DFT results

compound; functional; shortest bond between an Ru atom of the adsorbate and an Ru atom of the surface [Å]; shortest C–Ru bond length between adsorbate and surface [Å]; ruthenium–oxygen bond length in the adsorbate [Å]; maximum C-O bond length within the adsorbate [Å]; maximum Ru-C bond length within the adsorbate [Å]
Ru(CO)3/Ru(0001); rev-vdW-DF2; 2.50; 2.00; 2.14; 1.26; 2.03